When Hf7Nb2 (space group P-6m2) is calculated with optB86b-vdW, the density of electronic states g(E) within roughly 0.2 eV on either side of the Fermi level is 1.016 states/eV per atom.